First-principles data

hexagonal cadmium(II) telluride (space group P6₃mc); PBEsol; density: 5.884 g/cm³; mean distance to the nearest neighbour: 2.801 Å; lattice constant a: 4.569 Å; lattice constant c: 7.495 Å; mean distance from the Te site to its 4 nearest neighbours: 2.802 Å [experiment: density = 5.9 g/cm³ (wurtzite, 300 K), a = 4.57, c = 7.47 Å (hexagonal)]
Al2PAs (space group P-4m2); TPSS; computed band gap: 1.32 eV
Y₂RhZn (space group P4/mmm); WC (remark: without LO-TO splitting); highest zone-center phonon: 189 cm-1
Si₇Ge₃Sn₄ (space group R3m), +1% (101̄0) biaxial strain; PBEsol; lattice constant c: 71.64 Å; density: 4.287 g/cm³; mean distance to the nearest neighbour: 2.478 Å; shortest distance from Ge to its first shell of neighbours: 2.409 Å; longest distance from Ge to its first shell of neighbours: 2.571 Å; strain normal to the (10-10) plane: -0.697 %
FePtB2 (space group Amm2); PBE; formation energy: -0.10 eV/atom
GaBP₂ (space group P4̄m2); r²SCAN+rVV10; formation energy: -0.27 eV/atom
KZnP (space group P63/mmc), +2% biaxial strain in the (0001) plane; revPBE; energy relative to the unstrained cell: 7.425 meV/atom; mean in-plane stress, positive in tension: 2.259 GPa
Na₂NiVO₄ (space group C2/m); SevenNet-0 (machine-learned potential) (remark: without LO-TO splitting); highest zone-center phonon: 576 cm-1